crystal, symmetry, theory, result
rhombohedral Ba-Al compound Ba5Al9, R-3m, r²SCAN, cell volume per atom 28 Å^3/atom
C12H7LaN2O7, Cc, r²SCAN+rVV10, shortest O–H distance 0.97 Å; shortest C–H distance 1.08 Å; shortest C–O distance 1.26 Å; shortest C–N distance 1.33 Å; shortest La–O distance 2.45 Å
orthorhombic ThP2 (thorium phosphide), Pnma, r²SCAN, lightness (L*) 75; CIELAB a* 0.00; b* -4; metric chroma C*_ab 4
hexagonal Nb-Pt-Al compound NbPtAl, P63/mmc, r²SCAN, 4d orbital population per Nb atom (occupied states) 4.2; Nb 4d-band center vs. E_F (occupied states) -2.75 eV; 5d orbital population per Pt atom (occupied states) 8.9; Pt 5d-band center vs. E_F (occupied states) -4.37 eV; 3p orbital population per Al atom (occupied states) 2.3; Al 3p-band center vs. E_F (occupied states) -3.85 eV
triclinic C22H24CuN6O10, P-1, r²SCAN+rVV10, elastic stiffness C44 4.2 GPa; elastic stiffness C55 8.5 GPa; elastic stiffness C66 9.0 GPa; elastic stiffness C14 1.4 GPa; elastic stiffness C15 7.2 GPa; elastic stiffness C16 -1.9 GPa
triclinic HoWO4Br, P-1, r²SCAN, elastic stiffness C11 96.8 GPa; elastic stiffness C12 23.2 GPa; elastic stiffness C13 40.2 GPa; elastic stiffness C22 134 GPa; elastic stiffness C23 25.7 GPa; elastic stiffness C33 120 GPa
orthorhombic Hf-Ta-W compound HfTaW, Imma, r²SCAN, reflectivity (450 nm) 62 %; reflectivity (550 nm) 57 %; reflectivity (633 nm) 54 %; reflectivity (650 nm) 53 %
GaCr3Te6, P3m1, r²SCAN+rVV10, DOS at E_F with SOC 0.20 per eV per atom
monoclinic C7H6ClN3, P21/c, r²SCAN+rVV10, "m*_h,a 1.5 m_0; effective mass of holes in the b direction 2.7 m_0"
monoclinic Ca-Rh-Ga compound Ca3Rh4Ga2, C2/m, r²SCAN, D(E_F) 0.43 per eV per atom
monoclinic Cs2NpCl4F2, C2/m, r²SCAN+rVV10, computed band gap E_g 1.9 eV
Sc2PdGa, P4/mmm, r²SCAN, ρλ figure of merit along the worst transport axis 14.7 ×10⁻¹⁶ Ω m²